Computed values

Q: What does DD-PBE0 on HSE06 geometries give for the Pt–C complex ($\mathrm{Pt_{Si}}$–$\mathrm{C_{i}}$) in elemental silicon (Si) (charge +1, spin 1/2, about Cs symmetry, nucleus: Si with 4 Si at 2.34 to 2.36 Å, 3.19 Å from the atom with the most spin, mean of 2 alike) (remark: the isotropic part lacks core polarization)?
A: The isotropic hyperfine constant a(²⁹Si) is -34.0 MHz and the b(²⁹Si) (A∥ = a + 2b) is -4.41 MHz.